Computed values

R-3c NdAlO3(11-20) on I4/mcm Ba3SiO5(112) by r2SCAN+rVV10 -> work of separation 0.720 J/m², shortest distance across 2.30 Å, interface dipole 2.55 eV
cubic ZnSe(100) deposited on tetragonal ZrO$_{2}$(001) by r2SCAN+rVV10 -> work of separation 0.453 J/m², shortest distance across 2.02 Å, interface dipole 0.726 eV
cubic BaF$_{2}$(111) deposited on cubic K$_{2}$PdCl$_{6}$(111) by r2SCAN+rVV10 -> work of separation 0.288 J/m², shortest distance across 2.62 Å, interface dipole -0.258 eV
rock-salt InTe(111) deposited on cubic CdF$_{2}$(111) by r2SCAN+rVV10 (remark: this method failed a lab check: work of separation) -> work of separation 0.596 J/m²